PBEsol predicts that orthorhombic O₅Ta₂ (#65) (+1.6% uniaxial strain along [100]) has an orientationally averaged effective hole mass (harmonic average) of 2.174 m_0.
PBE+D3(BJ) gives GeSiO4 (P21) (+3% uniaxial strain along [100]) an orientationally averaged effective hole mass (harmonic average) of 2.507 m_0, a strain energy per atom of 2.142 meV atom⁻¹ and a uniaxial stress σ (positive in tension) of 1.743 GPa.
revPBE predicts that cubic Ge₃Si₅ (#215) (-1.2% biaxial strain in the (111) plane) has an orientationally averaged effective hole mass (harmonic average) of 0.177 m_0.
optB88-vdW predicts that tetragonal Hf₂O₉Sr₃Zr (#123) (remark: doubtful) has an orientationally averaged effective hole mass (harmonic average) of 1.220 m_0.
r²SCAN gives LuAl3O6 (R3) an orientationally averaged effective hole mass (harmonic average) of 2.403 m_0.
rev-vdW-DF2 gives monoclinic Ge₄SSe₂Te (#8) an orientationally averaged effective hole mass (harmonic average) of 0.409 m_0 and an E_rel (reference: Pm ordering, 22% unlike pairs) of -0.008 meV atom⁻¹.
PW91 predicts that LaYAlScO6 (R3) (remark: doubtful) has an orientationally averaged effective hole mass (harmonic average) of 1.995 m_0.
PBE predicts that CdZnAl4O8 (F-43m) (remark: doubtful) has an orientationally averaged effective hole mass (harmonic average) of 0.892 m_0.
rSCAN gives Y2Ga3N5 (I4/mmm) (remark: doubtful) an orientationally averaged effective hole mass (harmonic average) of 0.846 m_0.
r²SCAN predicts that hexagonal AgRb₅Te₃ (#189) (at 4 GPa) has an orientationally averaged effective hole mass (harmonic average) of 0.921 m_0.
SCAN predicts that orthorhombic Hf₂KLaO₆ (#38) has an orientationally averaged effective hole mass (harmonic average) of 1.374 m_0.
MS2 gives cubic Br₆Cs₃La (#225) (remark: doubtful) an orientationally averaged effective hole mass (harmonic average) of 2.875 m_0.
r²SCAN gives monoclinic O₂Si (#15) (-2.25% uniaxial strain along [100]) (remark: doubtful) an orientationally averaged effective hole mass (harmonic average) of 2.680 m_0.
GLLB-SC gives rhombohedral IInLiP (#160) (at 2 GPa) (remark: doubtful) an orientationally averaged effective hole mass (harmonic average) of 0.435 m_0.
PBEsol gives orthorhombic Mn₂SeTe (#21) an orientationally averaged effective hole mass (harmonic average) of 1.350 m_0, a modulus of rigidity (Hill average) of 10.25 GPa, a Young's modulus E in the Hill approximation of 28.63 GPa, a maximum local spin moment of 3.861 μ_B, a Poisson's ratio ν_H in the Hill approximation of 0.396 and a polycrystalline longitudinal sound velocity of 3.413 km/s.
PW91 gives tetragonal Br₂Li₄SrTe₂ (#123) an orientationally averaged effective hole mass (harmonic average) of 1.280 m_0.
LDA gives rhombohedral CdO₆Sn₂Zn (#146) an orientationally averaged effective hole mass (harmonic average) of 2.448 m_0.
LAK predicts that MgLa2SiO6 (P4/mmm) has an orientationally averaged effective hole mass (harmonic average) of 1.314 m_0.
PBEsol predicts that tetragonal HfO₆Pb₂Ti (#123) (on the lattice of Pb2HfZrO6) (remark: doubtful) has an orientationally averaged effective hole mass (harmonic average) of 1.683 m_0.
revPBE gives tetragonal HfO₆Sr₂Zr (#123) (remark: doubtful) an orientationally averaged effective hole mass (harmonic average) of 1.262 m_0.
PBE predicts that Zr3Sn3N8 (P-6) has an orientationally averaged effective hole mass (harmonic average) of 1.189 m_0, a modulus of rigidity (Hill average) of 17.38 GPa, a Young's modulus E in the Hill approximation of 49.43 GPa, an elastic modulus C11 of 113.9 GPa and an elastic modulus C12 of 105.2 GPa.
revPBE gives tetragonal HfS₈Zr₃ (#121) (at 1 GPa) an orientationally averaged effective hole mass (harmonic average) of 0.462 m_0.
r²SCAN predicts that monoclinic HfO₄Zr (#7) (at 3 GPa) (remark: doubtful) has an orientationally averaged effective hole mass (harmonic average) of 2.614 m_0.
PBE predicts that LiAgCl2 (R-3m) (-2% uniaxial strain along [0001]) has an orientationally averaged effective hole mass (harmonic average) of 1.083 m_0, a strain energy per atom of 0.981 meV atom⁻¹ and a uniaxial stress σ (positive in tension) of -0.667 GPa.